Simulation summary

Formula, Space group, Method, Calculated energy gap [eV]
Al2 Cu1 S4, "Fd-3m, cubic", DFT-HSE06, 0.00